Simulation summary

* H_i in a-In-Ga-O (In:Ga = 1:5), 180-atom supercell, sample 2: r2SCAN + transition-state theory (remark: a learned potential made the glass; not checked against measurements) ratio of proton to deuteron diffusivity at 100 °C 1.1, ratio of proton to deuteron diffusivity at 200 °C 1.1, ratio of proton to deuteron diffusivity at 300 °C 1.2, ratio of proton to deuteron diffusivity at 400 °C 1.2
* a-In-Ga-Zn-O (In:Ga:Zn = 1:3:6) containing an H_i defect, 154-atom supercell, sample 6: r2SCAN + transition-state theory (remark: a learned potential made the glass; not checked against measurements) ratio of proton to deuteron diffusivity at 100 °C 2.3, ratio of proton to deuteron diffusivity at 200 °C 1.8, ratio of proton to deuteron diffusivity at 300 °C 1.6, ratio of proton to deuteron diffusivity at 400 °C 1.5
* a-In-Ga-Zn-O (In:Ga:Zn = 2:2:1) containing an H_i defect, 168-atom supercell, sample 4: r2SCAN + transition-state theory (remark: a learned potential made the glass; not checked against measurements) ratio of proton to deuteron diffusivity at 100 °C 1.9, ratio of proton to deuteron diffusivity at 200 °C 1.7, ratio of proton to deuteron diffusivity at 300 °C 1.6, ratio of proton to deuteron diffusivity at 400 °C 1.6
* a-In-Ga-Zn-O (In:Ga:Zn = 1:3:2) containing an H_i defect, 168-atom supercell, sample 4: r2SCAN + transition-state theory (remark: a learned potential made the glass; not checked against measurements) ratio of proton to deuteron diffusivity at 100 °C 2.4, ratio of proton to deuteron diffusivity at 200 °C 1.9, ratio of proton to deuteron diffusivity at 300 °C 1.7, ratio of proton to deuteron diffusivity at 400 °C 1.6
* H_i in a-In-Ga-O (In:Ga = 1:1), 180-atom supercell, sample 2: r2SCAN + transition-state theory (remark: a learned potential made the glass; not checked against measurements) ratio of proton to deuteron diffusivity at 100 °C 1.6, ratio of proton to deuteron diffusivity at 200 °C 1.5, ratio of proton to deuteron diffusivity at 300 °C 1.4, ratio of proton to deuteron diffusivity at 400 °C 1.4
* interstitial H in amorphous In-Ga-Zn oxide (In:Ga:Zn = 1:1:2), 162-atom sample no. 4: r2SCAN + transition-state theory (remark: a learned potential made the glass; not checked against measurements) ratio of proton to deuteron diffusivity at 100 °C 1.2, ratio of proton to deuteron diffusivity at 200 °C 1.2, ratio of proton to deuteron diffusivity at 300 °C 1.2, ratio of proton to deuteron diffusivity at 400 °C 1.3
* a-In-Ga-Zn-O (In:Ga:Zn = 2:1:3) containing an H_i defect, 162-atom supercell, sample 7: r2SCAN + transition-state theory (remark: a learned potential made the glass; not checked against measurements) ratio of proton to deuteron diffusivity at 100 °C 4.4, ratio of proton to deuteron diffusivity at 200 °C 2.7, ratio of proton to deuteron diffusivity at 300 °C 2.2, ratio of proton to deuteron diffusivity at 400 °C 1.9
* H_i in a-In-Zn-O (In:Zn = 2:1), 168-atom supercell, sample 2: r2SCAN + transition-state theory (remark: a learned potential made the glass; not checked against measurements) ratio of proton to deuteron diffusivity at 100 °C 2.1, ratio of proton to deuteron diffusivity at 200 °C 1.8, ratio of proton to deuteron diffusivity at 300 °C 1.6, ratio of proton to deuteron diffusivity at 400 °C 1.5
* H interstitial in amorphous InGaZnO4 (cooling rate 3 K/ps), 168-atom supercell, sample 5: r2SCAN + transition-state theory (remark: a learned potential made the glass; not checked against measurements) ratio of proton to deuteron diffusivity at 100 °C 2.5, ratio of proton to deuteron diffusivity at 200 °C 2.1, ratio of proton to deuteron diffusivity at 300 °C 1.8, ratio of proton to deuteron diffusivity at 400 °C 1.6